formula & space group & case & functional & remark & result \\
\hline
Pd$_4$Au$_4$Bi & I4/mmm & - & r2SCAN+SOC & - & DOS near E$_F$ (about ±0.2 eV) 0.400 states/eV per atom \\
CaNi$_2$Zn$_3$ & P6/mmm & Sn dopant on a Zn site (SnZn) (site 1 of 2), doped with 11.1% tin & WC & - & DOS near E$_F$ (about ±0.4 eV) 0.514 states/eV per atom \\
Pt$_4$CuAl$_3$ & Fmmm & - & SG4 & doubtful: it includes the strain energy of another functional's geometry & formation energy per atom -0.8 eV/atom \\
Ra2PbTeO6 & Fm-3m & (110) surface, 6.2 Å film & DFT (PBEsol) & - & IP 5.2 eV \\
BaRuP & P4/nmm & (100) surface, 6.0 Å thick & HSEsol+SOC & - & calculated energy gap 0.0 eV \\
Mn$_4$PSb$_2$As & Pm & - & MACE-MPA-0 (machine-learned potential) & - & ΔE$_{mix}$ vs. Pm Mn$_4$PAs$_3$ and Pm Mn$_4$PSb$_3$ 65.55 meV per atom \\
SiGe & R3 & neutral Ge-on-Si antisite defect (GeSi) (next to 2 Ge and 2 Si), periodic cell with 32 atoms & r2SCAN+rVV10 & - & calculated E$_{LUMO}$ − E$_{HOMO}$ 0.000 eV \\
SrAgIn & P$\bar{6}$2m & (10$\bar{1}$0) surface, 6.7 Å thick & EV93 & - & workfunction 2.2 eV \\
VNi$_2$Al & P4/mmm & - & HISS & - & DOS near E$_F$ (about ±0.4 eV) 0.497 states/eV per atom \\
Ga2PSb & P1 & neutral Ga vacancy (site 5 of 6), 24-atom cell, from the pure elements & DFT (PBEsol) & doubtful & E$_{form}$ 2.3 eV \\
NbMoSSe3 & Pmm2 & neutral Nb vacancy (next to 6 Se), 24-atom cell & DFT-LDA & doubtful: the cell, or its vacuum, may be too small for this result & DOS near E$_F$ (about ±0.4 eV) 0.425 states/eV per atom \\
LaAuN & P4/nmm & - & PET-OMat-S (machine-learned potential) & - & G$_H$ 44.60 GPa; polycrystalline Young's modulus (Hill) 117.1 GPa; elastic stiffness constant C$_{11}$ 165.1 GPa; elastic stiffness constant C$_{12}$ 81.77 GPa; elastic stiffness constant C$_{13}$ 68.08 GPa; elastic stiffness constant C$_{33}$ 170.4 GPa \\